First-principles data

DFT (PBEsol) run on B2 ruthenium monosilicide, under 6 GPa (remark: doubtful) finished: DOS near EF (about ±0.2 eV) = 0.110 states/eV per atom
rev-vdW-DF2 run on K2WCl6 (Fm-3m), +1% biaxial strain in the (001) plane, other dimensions held finished: DOS near EF (about ±0.2 eV) = 1.150 states/eV per atom
optB86b-vdW run on trisilver arsenide (Pmm2, No. 25), (001) plane strained biaxially by +1% finished: DOS near EF (about ±0.2 eV) = 0.314 states/eV per atom, average electron speed at the Fermi level = 7.188 10⁵ m/s, E(ε) − E(0) = 1.082 meV per atom, mean in-plane normal stress in the tension-positive convention = 0.971 GPa
RPBE run on Zn4SSeTe2 (P4/mmm, No. 123) finished: DOS near EF (about ±0.2 eV) = 0.308 states/eV per atom
optB88-vdW run on FeCo4Ni (P3m1, No. 156), (0001) plane strained biaxially by +1% finished: DOS near EF (about ±0.2 eV) = 0.960 states/eV per atom, spin polarization ratio near the Fermi energy = -62.63 %, maximum local spin moment = 2.416 μB, E(ε) − E(0) = 2.623 meV per atom, mean in-plane normal stress in the tension-positive convention = 3.953 GPa
DFT-LDA run on NaTl-type LiCd finished: DOS near EF (about ±0.2 eV) = 0.312 states/eV per atom, average electron speed at the Fermi level = 10.64 10⁵ m/s
DFT (PBEsol) run on Ta3AlC (Pm-3m, No. 221) finished: DOS near EF (about ±0.2 eV) = 1.315 states/eV per atom, Voigt–Reuss–Hill shear modulus = 16.03 GPa, VRH-averaged elastic modulus E = 46.97 GPa, elastic modulus C11 = 254.4 GPa, elastic modulus C12 = 204.3 GPa, elastic modulus C44 = 11.80 GPa
revPBE run on Nb2TaRe (P2/m, No. 10) finished: DOS near EF (about ±0.2 eV) = 0.683 states/eV per atom, average electron speed at the Fermi level = 5.718 10⁵ m/s
rSCAN run on Hf4CN3 (Cmmm, No. 65), +1.5% [010] uniaxial strain finished: DOS near EF (about ±0.2 eV) = 0.231 states/eV per atom
r2SCAN meta-GGA run on HfRhGe (P-62m, No. 189), uniaxially strained by +2% along [0001], zero transverse strain finished: DOS near EF (about ±0.2 eV) = 0.537 states/eV per atom, applied uniaxial stress (σ > 0 for tension) = 5.161 GPa
DFT-LDA run on TiIn (P-6m2) finished: DOS near EF (about ±0.2 eV) = 1.559 states/eV per atom, average electron speed at the Fermi level = 2.414 10⁵ m/s, maximum local spin moment = 0.002 μB
DFT (PBEsol) run on Li5ZrNAs2 (P4/mmm, No. 123) finished: DOS near EF (about ±0.2 eV) = 0.109 states/eV per atom, Voigt–Reuss–Hill shear modulus = 46.53 GPa, VRH-averaged elastic modulus E = 113.1 GPa, elastic modulus C11 = 131.8 GPa, elastic modulus C12 = 28.34 GPa, elastic modulus C13 = 18.00 GPa
r2SCAN meta-GGA run on scandium monogermanide (Cmcm, No. 63) finished: DOS near EF (about ±0.2 eV) = 0.470 states/eV per atom, average electron speed at the Fermi level = 4.742 10⁵ m/s
DFT (PBEsol) run on La2CdGe (Amm2, No. 38), fixed La2CdPb cell finished: DOS near EF (about ±0.2 eV) = 1.302 states/eV per atom, average electron speed at the Fermi level = 1.834 10⁵ m/s
SCAN run on SnSi3CGe3 (Pm, No. 6), (001) plane strained biaxially by +1% finished: DOS near EF (about ±0.2 eV) = 0.115 states/eV per atom
DFT (PBE) run on In3AlN3Sb (Pmm2, No. 25), +1.2% shear deformation between [100] and [001] finished: DOS near EF (about ±0.2 eV) = 0.155 states/eV per atom
DFT (PBE) run on CuGaSi (P4/nmm, No. 129), (001) plane strained biaxially by -3% finished: DOS near EF (about ±0.2 eV) = 0.279 states/eV per atom, mean in-plane normal stress in the tension-positive convention = -2.349 GPa
DFT-LDA run on Ga2AsCl (P-6m2, No. 187) finished: DOS near EF (about ±0.2 eV) = 0.197 states/eV per atom
DFT (PBEsol) run on Sr2HfRuO6 (I4/m, No. 87) finished: DOS near EF (about ±0.2 eV) = 0.278 states/eV per atom, spin polarization ratio near the Fermi energy = -94.80 %, maximum local spin moment = 1.381 μB
DFT (PBEsol) run on MoTiN2 (R-3m) finished: DOS near EF (about ±0.2 eV) = 0.535 states/eV per atom, average electron speed at the Fermi level = 5.504 10⁵ m/s
optB88-vdW run on Li2ScTaS4 (P2/m, No. 10), -1.5% [010] uniaxial strain finished: DOS near EF (about ±0.2 eV) = 0.335 states/eV per atom
DFT (PBEsol) run on CdZnSe2 (R-3m, No. 166) (remark: doubtful) finished: DOS near EF (about ±0.2 eV) = 0.238 states/eV per atom
DFT-LDA run on VTiSi2 (Pmmm, No. 47) finished: DOS near EF (about ±0.2 eV) = 0.675 states/eV per atom
DFT (PBEsol) run on WMoN2 (Pmm2, No. 25) finished: DOS near EF (about ±0.2 eV) = 0.510 states/eV per atom